Calculations on CsKSnF4 [I4mm] with r2SCAN+rVV10 yield a V/N of 21.9 Å³ per atom.
With r2SCAN, we obtain for tetragonal TiMn5Al4 [P4/mmm] a ρ × λ (worst axis) of 24.2 ×10⁻¹⁶ Ω m² and a spin polarization of the current of 54 %.
With r2SCAN, we obtain for Sr2Pd3AuZn4 [P-4m2] an elastic stiffness constant C11 of 113 GPa, an elastic stiffness constant C12 of 43.0 GPa, an elastic stiffness constant C13 of 76.2 GPa, an elastic stiffness constant C33 of 107 GPa, an elastic stiffness constant C44 of 26.0 GPa and an elastic stiffness constant C66 of 7.5 GPa.
Calculations on orthorhombic CaLaAgSi3 [Fmmm] with r2SCAN yield an interband contribution to ε2 at 0.5 eV of 23, an interband contribution to ε2 at 0.75 eV of 22, an interband contribution to ε2 at 1 eV of 16, an interband contribution to ε2 at 1.25 eV of 13, an interband contribution to ε2 at 1.5 eV of 14 and an interband contribution to ε2 at 2 eV of 12.